At the rigid-ion Morse (force field) level, Sn3SiO8 in C2/m, No. 12 shows a mean atomic volume of 11.0 Å³ per atom.

According to PBE+D3(BJ), Sb4As3I3 in Cm, No. 8 has an E_form of -0.14 eV/atom.

According to GFN1-xTB (tight binding), GeSi4C5 in R3m has a mean atomic volume of 11.5 Å³ per atom.

At the HSE06@PBE level, Al4Te2SeS in Pm, No. 6 ((100) in-plane biaxial strain of -0.5%) shows a calculated VBM–CBM gap of 2.12 eV.

At the PBEsol level, Cr3Si-type V3As ((110)-plane biaxial strain: +1.5%, cell clamped out of plane) shows a calculated VBM–CBM gap of 0.00 eV. Measurements on unstrained V3As (A15, Pm-3n) find a band gap of 0 eV (a metal, no gap).

According to LDA, sphalerite (ZnS) has a calculated min. direct gap of 2.130 eV. In the lab, it shows a band gap of 3.54 eV (β, 300 K).

At the SCAN level, WN in F-43m shows a mean density of states in a window of roughly ±0.2 eV centred on EF of 0.908 states/eV per atom and a mean Fermi velocity ⟨vF⟩ of 4.906 10⁵ m/s.

At the vdW-DF-C09 level, NiCo2Fe in P4/mmm, No. 123 shows a mean density of states in a window of roughly ±0.2 eV centred on EF of 0.963 states/eV per atom, a mean Fermi velocity ⟨vF⟩ of 3.207 10⁵ m/s, a spin polarization around the Fermi energy of -60.81 % and a max. atomic spin moment ms of 2.688 μ_B.

According to PBE, ZrHfN2 in P-6m2, No. 187 (+3.6% axial strain in the [0001] direction) has a mean density of states in a window of roughly ±0.2 eV centred on EF of 0.332 states/eV per atom, an E_strain of 22.44 meV per atom and a σ_uniaxial (tensile > 0) of 16.40 GPa.

At the PBE level, NdSe in Fm-3m, No. 225 (keeping the NdTe lattice) shows a net spin moment of 1.92 μB per atom.

At the PBE level, AlGa5P6 in P3m1, No. 156 (+1% axial strain along [1-100] at fixed cross-section) shows a CBM effective mass of 0.17 mₑ.

According to PBE, a nanosheet of Sn2HfS3Se3 (remark: doubtful) has an electron affinity χ of 5.78 eV.

According to PBE+D3(BJ), ReMo3S8 in Imm2, No. 44 ((010) in-plane biaxial strain of +1%) has a calculated VBM–CBM gap of 0.00 eV.

According to LDA, Ge3N4 in I-43d, No. 220 has an E_form of -0.29 eV/atom. As measured, Ge3N4 (phase not stated) has a formation enthalpy of -61.9 kJ/mol (298 K).

At the MACE-MPA-0 (machine-learned potential) level, Nb4TaN5 in Amm2, No. 38 ((010) in-plane biaxial strain of +0.8%) shows an E_strain of 3.245 meV per atom and an avg. in-plane stress (+ = tension) of 5.887 GPa.

At the PET-MAD-S 1.6 (machine-learned potential) level, WMoN2 in P3m1 (+3.6% shear strain between [11-20] and [1-100]) shows an E_strain of 5.539 meV per atom and a τ of 5.077 GPa.

According to PBEsol, Hf2GeO6 in Immm, No. 71 has a calculated min. direct gap of 1.103 eV.

At the PBEsol level, VLi2Se2 in Fmm2, No. 42 shows a net spin moment of 0.60 μB per atom.

According to optB88-vdW, PbS in F-43m, No. 216 (remark: doubtful: the cell is unstable against strain in DFT) has an elastic stiffness constant C11 of 35.54 GPa, an elastic stiffness constant C12 of 33.98 GPa and an elastic stiffness constant C44 of -6.57 GPa.

According to PBEsol, Pb2SbBr in P3m1, No. 156 (remark: doubtful: the gap is so narrow that the bands may be inverted) has a reciprocal of the direction-averaged inverse hole effective mass of 0.713 mₑ.

At the r2SCAN level, HgCd2MgS4 in P1, No. 1 (ordered, space group P1, 67% unlike pairs) (remark: doubtful: it includes the strain energy of another functional's geometry) shows a relative energy E_rel (reference: Cm ordering) of -1.084 meV per atom.

According to LDA, InS in Fm-3m, No. 225 has an elastic stiffness constant C44 of 17.25 GPa.

At the PET-OMat-S (machine-learned potential) level, ilmenite SnCdO3 in R-3, No. 148 (-1.5% axial strain in the [0001] direction) shows an E_strain of 1.092 meV per atom and a σ_uniaxial (tensile > 0) of -1.719 GPa.

At the PBE level, Gd3CeO4 in Amm2 (at 10 GPa) shows an a-axis length of 3.718 angstrom, a unit cell dimension b of 7.444 angstrom, a cell length c of 10.52 angstrom, a mass density of 7.710 g/cc, a mean nearest-neighbor separation of 2.271 angstrom and a distance from cerium to the closest atom in its first coordination shell of 2.261 angstrom.